{"compound": "h-BN", "space_group": "P63/mmc", "system": "C on N's site next to a vacancy of B, at the measured lattice, charge -1, spin 1/2, about C1 symmetry, nucleus: B with 3 N at 1.46 to 1.59 Å, 3.06 Å from the atom with the most spin", "method": "HSE06", "remark": "a lower, rearranged state exists; in a test radical the isotropic part was over 25% off the all-electron value", "isotropic ¹¹B hyperfine coupling a [MHz]": -1.53, "axial ¹¹B hyperfine coupling b (A∥ = a + 2b) [MHz]": -0.86}